* SnS2, isolated sheet, +2.4% equibiaxial in-plane strain: DFT (PBEsol) VBM depth below vacuum 6.91 eV